formula	system	functional	remark	a_iso(⁷³Ge) [MHz]	uniaxial part (A∥ − A_iso)/2 of the Ge-73 hyperfine tensor [MHz]
diamond-cubic germanium	Ru_Ge, at the measured lattice, charge -1, spin 1/2, about C3v symmetry, nucleus: Ge with 1 Ru at 2.37 Å and 3 Ge at 2.45 Å, 2.37 Å from the atom with the most spin	PBEsol on HSE06 geometries	sensitive to the k-mesh; rough, as it's sensitive to the k-mesh; the isotropic part lacks core polarization	-19.0	-2.20